DFT results

Li5NBr2 in Immm
functional: hybrid DFT (HSE06)
electron effective mass: 0.36 m_0